First-principles data

r²SCAN with semicore states run on InGaZnO4 (amorphous, quench rate = 3 K/ps), O atom (bonded to 1 In, 1 Ga and 1 Zn at 1.88 to 2.09 Å), defect-free, quenched sample 3 (remark: such values missed their lab check; a learned potential made the glass) finished: ¹⁷O quadrupole coupling constant (C_Q) = 4.29 MHz
PBEsol ΔSCF on r²SCAN+rVV10 geometries run on hydroxylated α-cristobalite SiO2(101) (single silanols, 4.9 OH/nm²), Al atom (bonded to 3 O, and to O of the surface) of intact adsorbed Al(OiPr)3, coverage 0.61 per nm² (remark: its lab check passed, but had no case like this; its calibration, in a metal, may not carry over) finished: Al 2p3/2 XPS binding energy referred to the vacuum level of the surface before adsorption and calibrated to a single measured peak = 79.31 eV
RPBE on rescaled rev-vdW-DF2 geometries run on substitutional Ga at a lattice site 2.3 Å below the stepped Ru(10-15) surface (remark: the same calculation in rev-vdW-DF2 missed its lab check on pure metals) finished: E_subst for Ga replacing Ru, with μ(Ga) = E(GaH3, gas) − (3/2)E(H2, gas) and μ(Ru) = E(solid Ru) per atom = -1.47 eV, segregation energy ΔE_seg referenced to a like site 3.9 Å beneath the surface (negative values favour this site) = -0.21 eV